Simulation summary

SevenNet-l3i5 (machine-learned potential) run on Li3PS2Se2 (P-421m), (100) surface, 12.3 Å film finished: γ_surf = 0.2 J/m^2
LDA run on FePdSi2(001) surface (P2_1), 9.3 Å thick layer (remark: doubtful: it includes the strain energy of another functional's geometry) finished: γ_surf = 2.2 J/m^2
PBE run on AlN (F-43m), (110) surface, 7.7 Å film (remark: doubtful: it includes the strain energy of another functional's geometry) finished: γ_surf = 2.3 J/m^2
PBE run on rutile SnO2(101) surface, 10.8 Å thick layer finished: γ_surf = 1.4 J/m^2
PBEsol run on L12 Fe3Ni(111) surface, 4.1 Å thick layer finished: γ_surf = 2.5 J/m^2
PBE run on Ta3V2C5(001) surface (Immm), 7.7 Å thick layer (remark: doubtful: it includes the strain energy of another functional's geometry) finished: γ_surf = 3.6 J/m^2
LDA (VWN) run on Ta(001) surface (Im-3m), 4.9 Å thick layer (remark: doubtful: it includes the strain energy of another functional's geometry) finished: γ_surf = 2.8 J/m^2; vs lab value: Ta (Im-3m): mean surface energy 2.5 J/m² (at the melting point)
PBEsol run on Pb4SnSe4Te (R3m), (11-20) surface, 6.5 Å film finished: γ_surf = 0.5 J/m^2